Simulation summary

crystal; symmetry; case; functional; remark; result; observed
Cd3HgTe4; Cm; (010) surface, 9.2 Å film; PBEsol; -; calculated minimum direct band gap 1.361 eV; Cd0.75Hg0.25Te (alloy, F-43m): optical gap = 1.15 eV (film, electrodeposited as x = 0.72, annealed at 300 C with Hg loss, optical absorption)
NiCo3Si8; #139; neutral Ni self-interstitial (Ni_i), 24-atom host supercell, chemical potentials taken from the elemental phases; PBE; doubtful: it includes the strain energy of another functional's geometry; formation energy 0.4 eV; -
NiCoIrSi6(100) surface; #44; 7.6 Å thin film; PBE; -; workfunction 4.8 eV; -
VAlTe4; #10; ultrathin sheet, thickness of 2 layers; LDA; doubtful; maximum spin magnetic moment on a single atom 0.712 Bohr magnetons; -
zinc-blende AlAs; F-43m; (110) surface, 8.0 Å film; revPBE+D3(BJ); -; E_vac − E_VBM 5.3 eV; AlAs (F-43m): ionisation energy = 6 eV
ordered Cd0.5Hg0.5S0.5Te0.5(11-20) surface; #156; 6.6 Å thin film; PET-MAD-S 1.6 (machine-learned potential); -; surface energy σ 0.2 J/m^2; -
IrCoCdSi; P4mm; (110) surface, 4.0 Å film; PET-OMat-S (machine-learned potential); -; surface energy σ 1.5 J/m^2; -
Cu5As2O10; P-1; -; PBEsol; -; ΔEf -0.8 eV per atom; -
ordered PbGe2.5Si2.5; #156; neutral Ge monovacancy (V_Ge) (site 3 of 5), 36-atom host supercell, chemical potentials taken from the elemental phases; TPSS; doubtful: it includes the strain energy of another functional's geometry; formation energy 2.8 eV; -
ordered In0.5Ga0.25Al0.25P(010) surface; #8; 10.0 Å thin film; MACE-MPA-0 (machine-learned potential); -; surface energy σ 0.6 J/m^2; -
ordered Ba0.5Ca0.5F2(11-20) surface; #166; 6.2 Å thin film; PW91; -; EA 1.1 eV; -
Al2InN3; #156; substitutional Si impurity at the Al site (Si_Al) (site 2 of 4), 1 out of 12; r²SCAN; -; "calculated maximum gap around the Fermi energy 0.638 eV; calculated gap between the highest occupied and lowest unoccupied levels 0.000 eV"; -